Calculated properties

[HISS] (11-20)-oriented Y₃ScC₂Se₂ surface (space group P3m1), 7.3 Å thick film (remark: doubtful: it includes the strain energy of another functional's geometry): γ_surf = 1.34 J m-2
[EV93] Cs₂Rb₂AgAuP₂ (space group C2): mean clamped-ion dielectric constant = 5.909, isotropically averaged refractive index n(λ → ∞) = 2.431